Al3V (space group I4/mmm), Al on V's site paired with one V vacancy, D022 structure | r2SCAN + transition-state theory with r2SCAN vibrations (remark: this method missed its lab check on diffusion in compounds; uses lower magnetic states in which it wasn't relaxed) | log10 Dd ∥ c (defect diffusivity in cm²/s, T = 300 °C): -39.9
CaSi2 (space group R-3m), native Ca interstitial (Ca_i) | r2SCAN + transition-state theory with r2SCAN vibrations (remark: this method missed its lab check on diffusion in compounds) | log10 of the defect diffusivity in the basal plane in cm²/s at 300 °C: -8.5
Ni vacancy defect on the CsCl-type NiAl(110) surface terminated by both Al and Ni atoms, ideal truncation of the bulk crystal | PBEsol + transition-state theory with r2SCAN vibrations (remark: the same calculation in r2SCAN missed its lab check on pure metals' adatoms) | log10[Dd (cm²/s)] across [001] at T = 300 °C: -17.4 | log10 of the mass-transfer surface diffusivity δs·Ds in cm^3/s across [001] at 100 °C, stoichiometric composition: -43.0 | log10 of the mass-transfer surface diffusivity δs·Ds in cm^3/s across [001] at 300 °C, stoichiometric composition: -31.3 | log10 of the mass-transfer surface diffusivity δs·Ds in cm^3/s across [001] at 400 °C, stoichiometric composition: -28.1
Al adatom on the Al/Cu-terminated (20-1) surface of C2/m CuAl, ideal cut, cell with β = 125° | RPBE + transition-state theory with r2SCAN vibrations (remark: the same calculation in r2SCAN missed its lab check on pure metals' adatoms; another, rearranged cut of this plane is lower; this ideal face wouldn't be stable in equilibrium) | log10[Dd (cm²/s)] across [0-10] at T = 300 °C: -11.8
PtAl2 (space group Fm-3m), paired Pt and Al vacancies | r2SCAN + transition-state theory with r2SCAN vibrations (remark: this method missed its lab check on diffusion in compounds) | log10(D_defect / cm² s⁻¹) at 300 °C: -13.2
the Al vacancy on Al-terminated D513 Ni2Al3(10-10), ideal cut, lowest-energy termination | r2SCAN + transition-state theory with r2SCAN vibrations (remark: this method missed its lab check on pure metals' adatoms) | log10[Dd (cm²/s)] across [010] at T = 300 °C: -19.2 | log10 of the mass-transfer surface diffusivity δs·Ds in cm^3/s across [010] at 100 °C, stoichiometric composition: -49.0 | log10 of the mass-transfer surface diffusivity δs·Ds in cm^3/s across [010] at 300 °C, stoichiometric composition: -34.7 | log10 of the mass-transfer surface diffusivity δs·Ds in cm^3/s across [010] at 400 °C, stoichiometric composition: -30.7
Y vacancy on Al-terminated D019 Al3Y(10-11), most stable bulk-truncated termination | PBEsol + transition-state theory with r2SCAN vibrations (remark: the same calculation in r2SCAN missed its lab check on pure metals' adatoms; its lowest form is Al vacancy plus Al on Y's site; a lower path may exist; may not be converged with the cell's size; this ideal face wouldn't be stable in equilibrium; an unusually large prefactor, for which the harmonic approximation is untested) | log₁₀(D∥ / cm² s⁻¹) of the defect at 300 °C, parallel to [010]: -25.1 | log10 of the surface mass-transport diffusivity δD (cm³/s) at 100 °C along [010], stoichiometric crystal: -53.9 | log10 of the surface mass-transport diffusivity δD (cm³/s) at 300 °C along [010], stoichiometric crystal: -37.3 | log10 of the surface mass-transport diffusivity δD (cm³/s) at 400 °C along [010], stoichiometric crystal: -32.7
the Al adatom on Al-terminated D022 Al3Hf(101), ideal cut, lowest-energy termination | r2SCAN + transition-state theory with r2SCAN vibrations (remark: this method missed its lab check on pure metals' adatoms) | log10[Dd (cm²/s)] across [010] at T = 300 °C: -5.1 | log10 of the mass-transfer surface diffusivity δs·Ds in cm^3/s across [010] at 100 °C, stoichiometric composition: -26.7 | log10 of the mass-transfer surface diffusivity δs·Ds in cm^3/s across [010] at 300 °C, stoichiometric composition: -20.4 | log10 of the mass-transfer surface diffusivity δs·Ds in cm^3/s across [010] at 400 °C, stoichiometric composition: -18.6
TaSi2 (space group P6222), paired Ta and Si vacancies | r2SCAN + transition-state theory with r2SCAN vibrations (remark: this method missed its lab check on diffusion in compounds; a lower path may exist) | log10 Dd ∥ c (defect diffusivity in cm²/s, T = 300 °C): -28.3
Al3Nb (space group I4/mmm), Al vacancy defect (Vac_Al), D0_22 structure | r2SCAN + transition-state theory with r2SCAN vibrations (remark: this method missed its lab check on diffusion in compounds) | log10 of the defect diffusivity in the basal plane in cm²/s at 300 °C: -10.6
Ta vacancy on CuAl2-structured Ta2Si(211) with Si termination, ideal truncation of the bulk crystal | r2SCAN + transition-state theory with r2SCAN vibrations (remark: this method missed its lab check on pure metals' adatoms; may include the magnetism of the slab's underside; uses lower magnetic states in which it wasn't relaxed; another, rearranged cut of this plane is lower; this ideal face wouldn't be stable in equilibrium) | log₁₀(D∥ / cm² s⁻¹) of the defect at 300 °C, parallel to [-111]: -17.0
Cu3Al (space group Pmmn), Al vacancy defect (Vac_Al), a < b setting | PBEsol + transition-state theory with r2SCAN vibrations (remark: the same calculation in r2SCAN missed its lab check on diffusion in compounds; its lowest form is Cu vacancy plus Cu on Al's site) | log10 Dd ∥ c (defect diffusivity in cm²/s, T = 300 °C): -38.3